Ni4BC (I422, no. 97); SCAN (remark: doubtful: it includes the strain energy of another functional's geometry); energy of mixing from Ni2B and Ni2C in the I4/mcm structure: 1.443 meV/atom
Ir3PtGe4 (Pm, no. 6), neutral V_Pt, 32-atom cell, from the pure elements; vdW-DF-C09 (remark: doubtful: it includes the strain energy of another functional's geometry); formation energy: 1.45 eV
theta-alumina, H_O (site 1 of 3), 4.17% H; LDA; net spin moment of the cell: 1 μB; largest spin moment on one atom: 0.613 μB
SnGe2N4 (I-42d, no. 122), neutral V_N, 28-atom cell; DD-PBE0; computed widest gap near the Fermi level: 0.849 eV; computed gap between filled and empty levels: 0.829 eV; net spin moment of the cell: 1 μB; largest spin moment on one atom: 0.093 μB